| compound | space group | system | expt. | method | remark | result |
|---|---|---|---|---|---|---|
| ordered SnS1.25Se0.75 | P3m1 | 2D form, layer count 2 | - | PBE+D3(BJ) | - | mean distance to the nearest neighbour 2.622 Å; height between the outermost atoms 9.004 Å; mean spacing of the layers 5.911 Å |
| ordered Ga0.5Al0.5 | R-3m | (10-10) facet, d_slab = 10.1 Å | - | PBE | doubtful | density of states within about 0.2 eV of the Fermi level 0.349 states/eV per atom |
| CInZr2 MAX phase | P6_3/mmc | neutral N interstitial (N_i), 32-atom simulation cell, with respect to the elemental phases | - | r2SCAN | doubtful: it includes the strain energy of another functional's geometry | defect formation energy -0.3 eV |
| silicon(IV) oxide | I4_1/amd | (100) facet, d_slab = 7.0 Å | SiO2 (phase not stated): mean surface energy 0.307 J/m² (silica) | PBE+D3 | doubtful: it includes the strain energy of another functional's geometry | surface energy 1.4 J/m² |
| wurtzite MgS | P63mc | As substituting for S, 4.17% As | - | vdW-DF-cx | - | net spin moment of the cell 1 μB; largest spin moment on one atom 0.583 μB |
| N3Ti2Zr | P-3m1 | Mo-for-Ti substitution (Mo_Ti), 1/8 substitution | - | PBEsol | - | density of states within about 0.4 eV of the Fermi level 0.391 states/eV per atom |
| BiNa3O4 | I-42m | (100) facet, d_slab = 7.9 Å | - | r2SCAN | - | ionization potential 6.1 eV |
| ordered AlAs0.5Sb0.5 | R3m | (11-20) facet, d_slab = 12.6 Å | - | PBE | - | electron affinity 4.3 eV |
| β-gold monoselenide | C2/m | Zn-for-Au substitution (Zn_Au) (4-fold site), 1/16 substitution | - | PBE+D3(BJ) | - | density of states within about 0.4 eV of the Fermi level 0.222 states/eV per atom |
| AsGa3P2 | P3m1 | (11-20) facet, d_slab = 3.9 Å | - | LDA | - | computed smallest direct gap 1.890 eV |
| BiGaNi2 | Pmc2_1 | (010) facet, d_slab = 12.0 Å | - | RPBE | - | work function 3.9 eV |
| N3NbTa2 | P-6m2 | - | - | PBE | - | density of states within about 0.4 eV of the Fermi level 0.081 states/eV per atom |
| CdI2-type iron dibromide | - | - | formation enthalpy -0.8675 eV/atom (CdI2 type) | RPBE | doubtful: it includes the strain energy of another functional's geometry | energy of formation -0.4 eV per atom |
| alpha-Bi2Pd | C2/m | (001) surface, 22.4 Å film | - | PBE | - | density of states within about 0.2 eV of the Fermi level 0.449 states/eV per atom |
| hafnium(IV) sulfide | - | Sb-for-S substitution (Sb_S) in a sheet, with 7.14% antimony | - | PBE | - | largest spin moment on one atom 0.223 μB |
| HfTiO4 | C2/m | (100) surface, 5.1 Å film | - | MACE-MPA-0 (machine-learned potential) | - | surface energy 0.9 J/m² |